With r2SCAN+U, we obtain for rhombohedral NiFe3Sn2P6O24 [R3, rhombohedral] an electrons per atom (filled shells, Sn 5p) of 0.9, a band centre from the valence band top (filled shells, Sn 5p) of -7.95 eV, an electrons per atom (filled shells, P 3p) of 1.0, a band centre from the valence band top (filled shells, P 3p) of -7.23 eV, an electrons per atom (filled shells, O 2p) of 5.0 and a band centre from the valence band top (filled shells, O 2p) of -5.08 eV. Calculations on monoclinic Al9Pd3La2 [C2/c, monoclinic] with r2SCAN meta-GGA yield an electrons per atom (filled shells, Al 3p) of 2.0 and a band centre from the Fermi level (filled shells, Al 3p) of -3.91 eV. With r2SCAN meta-GGA, we obtain for ScAgGa2 [P4/mmm] an electrons per atom (filled shells, Ga 4p) of 2.3 and a band centre from the Fermi level (filled shells, Ga 4p) of -3.03 eV. With r2SCAN meta-GGA, we obtain for TiTa5C4 [C2/m] an electrons per atom (filled shells, Ti 3d) of 2.8, a band centre from the Fermi level (filled shells, Ti 3d) of -3.68 eV, an electrons per atom (filled shells, Ta 5d) of 3.8, a band centre from the Fermi level (filled shells, Ta 5d) of -3.24 eV, an electrons per atom (filled shells, C 2p) of 3.3 and a band centre from the Fermi level (filled shells, C 2p) of -4.53 eV.